DFT results

HISS run on cubic Sc2O3 in Ia-3, No. 206, Al_Sc center, 6-coordinate Sc site, mean Sc–O bond length 2.12 Å, spin-only moments 1 μB (charge +1) and 0 μB (charge 0), charge +1 in a higher-lying local minimum finished: ΔQ (+1/0) = 2.22 amu^½ Å, largest shift in atomic position between the relaxed +1 and 0 charge states = 0.22 Å
LAK on r²SCAN geometries run on AlP (F-43m) with Be on 3.12% of the Al sites (7.6×10²⁰ cm⁻³), periodic array of neutral dopants, at the undoped r2SCAN lattice, no spin-orbit coupling (remark: not checked against measurements) finished: Fermi level position below the valence band maximum of the undoped host at the same hole concentration with a jellium background = 0.128 eV
LAK on r²SCAN geometries run on Se-doped Ge (Fd-3m, 3.4×10²⁰ cm⁻³, 0.781 at.% substitutional Se), neutral dopants on a regular lattice, r2SCAN cell of the dopant-free crystal, SOC off, L valley used for the CBM (remark: not checked against measurements; its carriers are neither clearly free nor bound) finished: calculated mean energy of the majority-spin in-gap impurity band above the valence band maximum = 0.68 eV, calculated lower edge of the majority-spin in-gap impurity band relative to the VBM = 0.18 eV, calculated in-gap IB maximum, E_max − Ev (majority spin) = 0.86 eV, electron occupancy of the in-gap impurity band in the majority-spin channel = 95 %, fraction of the majority-spin in-gap impurity band localized on Se = 12 %, percentage of the dopant-induced majority-spin band in the gap residing on the atoms next to selenium = 40 %
r²SCAN on r²SCAN+rVV10 geometries run on cubic (zinc-blende) ZnS(110) with a 1:1 H2S:top-layer Zn ratio, one third of the H2S split to SH + H, reacted HCl (split into Cl (on Zn) and H (on S)), at a coverage of 0.82/nm² (remark: the surface is metastable, as it has a lower form; other products may be lower) finished: ΔE_vac (adsorbate-covered minus adsorbate-free surface) = 0.15 eV
PBEsol + defect scattering theory run on Al3V in I4/mmm, interstitial C next to a vacancy of Al, vacancy on the 4d Al site, D022 structure (remark: not checked against measurements; only the initial slope, as a whole at.% may add far less) finished: direction-averaged residual resistivity per atomic percent in the dilute limit = 84.2 μΩ cm per at.%
HSE06 (relaxed in HSE06) + transition-state theory with r²SCAN prefactors run on interstitial H in amorphous In-Ga-Zn oxide (In:Ga:Zn = 1:1:4), 156-atom sample no. 4 (remark: a learned potential made the glass; the activation energy is too high, to judge by measurements) finished: Arrhenius Ea of defect diffusivity D, charge +1, 100–400 °C = 0.89 eV, log10 of the pre-exponential factor of the diffusion coefficient in cm²/s, q = +1, from 100 to 400 °C = -2.1
optB88-vdW//rev-vdW-DF2 run on SiH3CH3 adsorbed on Ni/Si-terminated NiSi(111) precovered with 1.9 Me-amd per nm², 1.54 nm² cell, Me-amd: N,N'-dimethylacetamidinate (remark: the same calculation in rev-vdW-DF2 missed its lab check on clean surfaces) finished: surface binding energy of the adsorbate, Eb (negative if bound) = -0.50 eV
r²SCAN run on O vacancy with added H near the interface of Al2O3 on the (0001) face of 4H-SiC, depth 0.8 Å from interface 1 into amorphous Al2O3, 4H-SiC Si face (0001) (remark: one site in one model; a metastable level in HSE06; the glass itself may hold the carrier; includes a wider rearrangement of the stack; the same calculation in HSE06 missed its lab check) finished: 0/-1 trap level above the valence band edge of 4H-SiC = 2.02 eV